Crystal; Symmetry; Method; Remark; Energy of mixing from YAlI and YFeI in the P-3m1 structure [meV/atom]
Y4Al3FeI4; #8; SevenNet-0 (machine-learned potential); doubtful: it includes the strain energy of another functional's geometry; -6.198